DFT results

formula	space group	system	method	remark	result
B11 TiAu	P4/nmm	+1.6% uniaxial strain along [001], other dimensions held	CHGNet 0.3.0 (machine-learned potential)	doubtful: it relaxed to a cell whose proportions differ from the given one's by over 8%	strain energy per atom 2.419 meV per atom; uniaxial tensile stress (negative in compression) 2.689 GPa
Al2ZnSe4	R-3m, #166	+3% biaxial strain in (0001), no Poisson relaxation	rev-vdW-DF2	-	electron effective mass m* 0.14 m0